Calculated properties

DFT-PBE predicts that In₂HfSiO₇ (Cm) (remark: doubtful: it includes the strain energy of another functional's geometry) has a mixing enthalpy with respect to C2/m In₂Hf₂O₇ and C2/m In₂Si₂O₇ of 0.531 meV atom⁻¹.